Crystal  System  Method  Largest angle subtended at Mo by two F atoms [°]
gaseous MoF5Cl⁺  doublet, cation of: chloropentafluoromolybdenum  ωB97X-D3(BJ)  163